{"formula": "glassy 76.5SiO₂·13B₂O₃·10.5Al₂O₃", "xc": "r²SCAN+rVV10", "remark": "a learned potential made the glass", "material density [g/cm^3]": 2.217, "elastic modulus [GPa]": 61.5, "average cation coordination": 3.80, "bond length (mean) [angstrom]": 1.599, "formation energy [eV atom⁻¹]": -2.89}
{"formula": "glassy 70.1SiO₂·13B₂O₃·16.9GeO₂", "xc": "r²SCAN+rVV10", "remark": "a learned potential made the glass", "material density [g/cm^3]": 2.427, "elastic modulus [GPa]": 54.4, "average cation coordination": 3.78, "bond length (mean) [angstrom]": 1.595, "formation energy [eV atom⁻¹]": -2.67}
{"formula": "glassy 28.1Al₂O₃·51.9SnO₂·20In₂O₃", "xc": "r²SCAN+rVV10", "remark": "a learned potential made the glass", "material density [g/cm^3]": 5.610, "elastic modulus [GPa]": 128, "average cation coordination": 5.34, "bond length (mean) [angstrom]": 2.009, "formation energy [eV atom⁻¹]": -2.27}
{"formula": "glassy 49.6Al₂O₃·21.2P₂O₅·23SiO₂·6.2La₂O₃", "xc": "r²SCAN+rVV10", "remark": "a learned potential made the glass", "material density [g/cm^3]": 3.071, "elastic modulus [GPa]": 91.4, "average cation coordination": 4.45, "bond length (mean) [angstrom]": 1.797, "formation energy [eV atom⁻¹]": -3.02}
{"formula": "amorphous Al72Sr17Si11 oxynitride with 22% N", "xc": "r²SCAN+rVV10", "remark": "a learned potential made the glass", "material density [g/cm^3]": 3.378, "elastic modulus [GPa]": 127, "average cation coordination": 4.71, "bond length (mean) [angstrom]": 2.015, "formation energy [eV atom⁻¹]": -2.77}
{"formula": "amorphous Al74Si26 oxide", "xc": "r²SCAN+rVV10", "remark": "a learned potential made the glass", "material density [g/cm^3]": 2.899, "elastic modulus [GPa]": 126, "average cation coordination": 4.44, "bond length (mean) [angstrom]": 1.771, "formation energy [eV atom⁻¹]": -3.12}
{"formula": "glassy As₄₀Te₃₁Se₂₉", "xc": "r²SCAN+rVV10", "remark": "a learned potential made the glass", "material density [g/cm^3]": 4.986, "elastic modulus [GPa]": 17.5, "mean coordination number": 2.41, "bond length (mean) [angstrom]": 2.545, "formation energy [eV atom⁻¹]": 0.0434}
{"formula": "amorphous Zn67In20Ga13 oxide", "xc": "r²SCAN+rVV10", "remark": "a learned potential made the glass", "material density [g/cm^3]": 5.786, "elastic modulus [GPa]": 94.1, "average cation coordination": 4.41, "bond length (mean) [angstrom]": 2.011, "formation energy [eV atom⁻¹]": -1.65}
{"formula": "glassy Ge₁₁Te₁₀Se₇₉", "xc": "r²SCAN+rVV10", "remark": "a learned potential made the glass", "material density [g/cm^3]": 4.398, "elastic modulus [GPa]": 12.6, "mean coordination number": 2.25, "bond length (mean) [angstrom]": 2.415, "formation energy [eV atom⁻¹]": -0.00551}
{"formula": "amorphous Ge35Se36Te29", "xc": "r²SCAN+rVV10", "remark": "a learned potential made the glass", "material density [g/cm^3]": 4.840, "elastic modulus [GPa]": 20.0, "mean coordination number": 2.71, "bond length (mean) [angstrom]": 2.509, "formation energy [eV atom⁻¹]": -0.0835}
{"formula": "glassy 58.7In₂O₃·41.3ZnO", "xc": "r²SCAN+rVV10", "remark": "a learned potential made the glass", "material density [g/cm^3]": 6.607, "elastic modulus [GPa]": 103, "average cation coordination": 5.24, "bond length (mean) [angstrom]": 2.125, "formation energy [eV atom⁻¹]": -1.72}
{"formula": "glassy Ge₅Te₅₀Se₄₅", "xc": "r²SCAN+rVV10", "remark": "a learned potential made the glass", "material density [g/cm^3]": 5.105, "elastic modulus [GPa]": 16.4, "mean coordination number": 2.22, "formation energy [eV atom⁻¹]": 0.0596}